First-principles data

crystal  system  method  remark  result
H-terminated Si(111) (one H per surface Si atom)  etch step (*Si)SiH2(OH) + H2O(g) → *SiH + SiH2(OH)2(g) (H2O breaking the last Si-Si back bond), supercell cross-section 1.15 nm²  r²SCAN+rVV10  -  change in surface-normal dipole per cell at the TS vs. the pre-reaction surface (outward positive) 0.40 e Å; Hirshfeld partial charge on the reacting oxygen in the transition state -0.12 e; Hirshfeld partial charge on the reacting hydrogen in the transition state 0.12 e; Δμ_⊥ per cell (outward positive, post-step minus pre-step surface, any gas product gone) 0.12 e Å
amorphous SiO2 with a surface concentration of 1.4 free –OH sites/nm²  etch step (*O)3Si(OH) + HF(g) + HF(g) → (*O)3SiF + HF(g) + H2O(g) (HF replacing OH, with a second HF as the proton's relay), four-coordinate Si site, Si-O = 1.62/1.63/1.65/1.66 Å in the initial state, 1.62 Å bond dissociates, 1.45 nm² periodic cell  r²SCAN+rVV10  one patch of a glass that a learned potential made; one site of one small amorphous model; the surface is metastable, as it has a lower form  Δμ_⊥ per cell (outward positive, post-step minus pre-step surface, any gas product gone) -0.09 e Å